First-principles data

[r2SCAN+rVV10] orthorhombic ScGe(001)/cubic MgO(100): minimum interfacial distance = 2.19 angstrom, interface dipole = 1.65 eV
[r2SCAN+rVV10] trigonal Ta2N(10-10)/cubic BN(110): minimum interfacial distance = 1.67 angstrom, interface dipole = -1.10 eV
[r2SCAN+rVV10] cubic Fe(110)/HfO2(110) [Pca21]: minimum interfacial distance = 1.96 angstrom, interface dipole = 1.51 eV
[r2SCAN+rVV10] I4/mmm In(110) on P63/m LaBr3(10-10): minimum interfacial distance = 3.42 angstrom, interface dipole = -0.100 eV
[r2SCAN+rVV10] Fm-3m Co2FeAl(110) on Pnma LaInO3(100): minimum interfacial distance = 1.86 angstrom, interface dipole = 1.13 eV
[r2SCAN+rVV10] tetragonal YSi2(103)/rhombohedral KSmS2(10-14): minimum interfacial distance = 2.26 angstrom, interface dipole = 1.21 eV
[r2SCAN+rVV10] orthorhombic NiSb2(010)/rhombohedral InF3(01-12): minimum interfacial distance = 2.13 angstrom, interface dipole = -2.27 eV
[r2SCAN+rVV10] Im-3m K(110) on Fm-3m CaF2(110), fit 3: minimum interfacial distance = 2.63 angstrom, interface dipole = 1.48 eV